Computed values

- O7SrV3(100) surface [Pnma], terminated by Sr over 2 O, O and 2 V, from the bulk band edges: r2SCAN+U VBM depth below vacuum 3.13 eV
- GePbS4Tl2(100) surface [P2_1/c], terminated by Tl over S, from the bulk band edges: r2SCAN+rVV10 VBM depth below vacuum 5.20 eV
- CaSSeSr(10-17) surface [R3m], terminated by a half-occupied layer of Se over Ca, from the bulk band edges: r2SCAN+rVV10 VBM depth below vacuum 5.29 eV
- Rb2CdCl4 [I4/mmm], (001) surface, ending in Cl over Rb, from the bulk band edges: HSE06 VBM depth below vacuum 6.91 eV
- Bi2O5Sr2(100) surface [P2_1/m], terminated by O over Bi, from the bulk band edges: HSE06 VBM depth below vacuum 5.59 eV
- Rb2UO2Cl4·2H2O [P-1], (010) surface, ending in Cl over H, from the bulk band edges: HSE06 VBM depth below vacuum 8.11 eV
- MnO4Ti2(110) surface [I4_1/a], terminated by a half-occupied layer of Mn over O, from the bulk band edges: HSE06 VBM depth below vacuum 4.39 eV
- Cu2F8Sr(001) surface [I422], terminated by a half-occupied layer of Cu over 4 F, from the bulk band edges: r2SCAN VBM depth below vacuum 9.59 eV
- BLaO5Si(10-10) surface [P3_1], terminated by O (out of LaSiO) over O, LaSi and O, from the bulk band edges: HSE06 VBM depth below vacuum 8.36 eV
- As2Ru3Ti2(01-12) surface [R3m], terminated by As over As and 2 Ru, from the bulk band edges: r2SCAN VBM depth below vacuum 4.95 eV
- B2CsNbO6(010) surface [Pmn2_1], terminated by O over Cs and Nb, from the bulk band edges: r2SCAN VBM depth below vacuum 6.07 eV
- O6RhSrTe(0001) surface [P-31c], terminated by a half-occupied layer of Sr over 3 O, from the bulk band edges: HSE06 VBM depth below vacuum 4.56 eV
- Gd3O24Y13(21-1) surface [C2], terminated by 3 O over 3 O, 3 O, 3 O and GdY5, from the bulk band edges: HSE06 VBM depth below vacuum 6.77 eV
- CaO4Sr(100) surface [C2/m], terminated by O over O and SrCa, from the bulk band edges: HSE06 VBM depth below vacuum 5.51 eV
- CrFInO4(11-1) surface [C2/m], terminated by O (out of CrO) over Cr (out of CrO) and 2 O, from the bulk band edges: r2SCAN VBM depth below vacuum 9.20 eV
- In6S7 [P21/m], (10-2) surface, ending in In over 2 S, from the bulk band edges: r2SCAN VBM depth below vacuum 5.06 eV